Computed values

[HSE06 hybrid DFT] Ru2 Ta3 W1 (P4/mmm, No. 123), neutral antisite Ru on the Ta sublattice (RuTa) (14-fold site), calculated in a cell of 24 atoms: density of states within about 0.4 eV of the Fermi energy = 0.464 states/eV per atom